{"compound": "HCOO adsorbed on Ru(0001) precovered with 5.9 O per nm²", "system": "1.02 nm² cell", "method": "optB88-vdW//rev-vdW-DF2", "remark": "the same calculation in rev-vdW-DF2 missed its lab check on clean surfaces", "E_f [H2O(g)/CH4(g)/H2(g) reference] [eV]": 0.71, "change in adsorbate binding energy from the clean surface (positive = weakened, negative = strengthened) [eV]": 0.17}
{"compound": "Ru(tmm)(CO)2 adsorbed on Al/Ru-terminated RuAl(110)", "system": "tmm: trimethylenemethane", "method": "RPBE//rev-vdW-DF2", "remark": "the same calculation in rev-vdW-DF2 missed its lab check", "formation energy (reference phases: Ru(s), CH4(g), H2O(g), H2(g)) [eV]": 7.81}